DFT results

Eu2STe in P4/mmm, (110) surface, 6.2 Å film / GGA-PBE / E$_{surf}$: 0.29 J m⁻²
HfSiC2 in P3m1, (11-20) surface, 5.0 Å film / MACE-MPA-0+D3(BJ) (machine-learned potential) / E$_{surf}$: 1.89 J m⁻²
MgTa2O6 in P42/mnm, (001) surface, 18.4 Å film / SevenNet-l3i5 (machine-learned potential) / E$_{surf}$: 1.93 J m⁻²
C2 N2 Nb3 Ti1(11$\bar{2}$0) surface in P$\bar{6}$m2, no. 187, 7.6 Å thick film / GGA-PBE / E$_{surf}$: 2.90 J m⁻²
α-quartz SiO2 in P3221, (0001) surface, 10.9 Å film / PBEsol+D3 (remark: doubtful: it includes the strain energy of another functional's geometry) / E$_{surf}$: 2.55 J m⁻² [lab value: SiO2 (quartz, P3121): mean surface energy = 0.78 J/m² (powder)]
YAl$_{3}$N$_{4}$ (yttrium aluminum nitride) in P3m1, no. 156, (11$\bar{2}$0) face, 6.5 Å thick film / GGA-PBE / E$_{surf}$: 1.15 J m⁻²
IrCu in P-6m2, (11-20) surface, 4.0 Å film / DFT-LDA (remark: doubtful: it includes the strain energy of another functional's geometry) / E$_{surf}$: 2.94 J m⁻²
Cd2PCl in P3m1, (11-20) surface, 4.3 Å film / r2SCAN meta-GGA / E$_{surf}$: 0.21 J m⁻²
Ta-W-Mo compound TaW$_{2}$Mo$_{2}$ in I4/mmm, no. 139, (110) face, 6.8 Å thick film / EAM (force field) / E$_{surf}$: 2.25 J m⁻²
Cu-Sn compound Cu$_{3}$Sn in P6$_{3}$/mmc, no. 194, (0001) face, 4.3 Å thick film / WC (remark: doubtful: it includes the strain energy of another functional's geometry) / E$_{surf}$: 1.39 J m⁻²
LuScP2 in P4/mmm, (110) surface, 8.2 Å film / GGA-PBEsol (remark: doubtful: it includes the strain energy of another functional's geometry) / E$_{surf}$: 0.91 J m⁻²
Ti$_{2}$CrN$_{3}$ (titanium chromium nitride) in Immm, no. 71, (001) face, 8.8 Å thick film / GGA-PBEsol / E$_{surf}$: 2.79 J m⁻²
alpha-CuInSe$_{2}$(110) surface, 10.2 Å thick film / PET-OMat-S (machine-learned potential) / E$_{surf}$: 0.32 J m⁻²
ScInGa$_{2}$O$_{6}$ (scandium indium gallium oxide) in P$\bar{3}$m1, no. 164, (10$\bar{1}$0) face, 5.7 Å thick film / GGA-PBEsol / E$_{surf}$: 0.88 J m⁻²
Cu3Au-type MnZn$_{3}$(111) surface, 6.6 Å thick film / GGA-PBE (remark: not the ground state) / E$_{surf}$: 1.04 J m⁻²
ThS (thorium sulfide) in Fm$\bar{3}$m, no. 225, (110) face, 10.0 Å thick film / DFT-LDA / E$_{surf}$: 1.57 J m⁻²